Computed values

DFT-r2SCAN predicts that an O atom (bonded to 1 Ga and 2 Zn; to 2 In and 2 Zn without the defect; 1.72 Å from the defect) at an O vacancy (charge +2; the missing O was bonded to 2 Ga and 1 Zn; nearest metals Ga at 1.9 Å, Zn at 1.9 Å, Ga at 2.0 Å, Zn at 3.2 Å and Zn at 3.3 Å) in amorphous InGaZnO₄ cooled from the melt at 3 K/ps (remark: not checked against measurements; a learned potential made the glass; without the cell's charged background, about 0.2 eV higher per unit of positive charge; with the core hole its sign may differ) has an O 1s BE shift (initial state only) vs. mean O BE of the defect-free film of -0.28 eV and an initial-state O 1s core-level binding energy shift relative to the same atom in the defect-free structure of -0.20 eV.